Simulation summary

1. BaNi2As2 (space group C2/m), (001) surface, 11.9 Å film: PBEsol work function 4.21 eV
2. niobium sulfide NbS2, neutral niobium vacancy (VNb) in a sheet, supercell size: 36 atoms: PBE work function 5.56 eV
3. PtNi3 (space group C2/m), (100) surface, 4.2 Å film: PBE work function 5.21 eV
4. PbSiAs2 (space group #160), two-dimensional crystal, 2-layer: optB86b-vdW (remark: doubtful) work function 3.85 eV
5. iridium nickel silicide Ir2NiSi6 (space group #139), (100) facet, 7.9 Å thick layer: PBEsol work function 4.94 eV
6. SiSSe, selenium-site phosphorus (PSe) in a sheet, 1-in-12 replacement: LDA (remark: doubtful) work function 5.91 eV
7. titanium nitride TiN, (001) facet, 10.5 Å thick layer: LDA work function 3.34 eV [measured: TiN (Fm-3m): work function 4.7 eV]
8. AuScSSe (space group P3m1), sheet, 3 layers: rSCAN (remark: doubtful) work function 5.34 eV